Simulation summary

## amorphous SiO2 with 4.1 OH per nm², HfCl4 adsorbed on a full inhibitor layer of trimethoxy(propyl)silane (bound by Si(nPr)(OMe)3 + H* → SiC5H13O2* + CH4O; 2.8 per nm²), less one molecule per cell,, 1.45 nm² cell, gas at 10 Pa
transition-state theory on optB88-vdW//r²SCAN+rVV10 results
remark: not checked against measurements; one patch of a glass that a learned potential made; the slab has a lower form; with estimated vibrations
log10 of the equilibrium fractional coverage by the intact molecule at 250 °C, ignoring reactions: -0.6